Computed values

r2SCAN run on 4H-SiC (P63mc), interstitial Pt, 4H polytype, charge +2 (remark: such values missed their lab check) finished: initial-state C 1s binding-energy shift from the perfect crystal (one atom 1.8 Å from the defect's centre) = 2.45 eV, initial-state C 1s binding-energy shift from the perfect crystal (mean over 2 atoms 2.1 Å from the defect's centre) = 1.90 eV, initial-state C 1s binding-energy shift from the perfect crystal (mean over 2 atoms 3.0 Å from the defect's centre) = 0.81 eV, initial-state C 1s binding-energy shift from the perfect crystal (mean over 2 atoms 3.1 Å from the defect's centre) = 0.97 eV, initial-state C 1s binding-energy shift from the perfect crystal (one atom 3.3 Å from the defect's centre) = 0.74 eV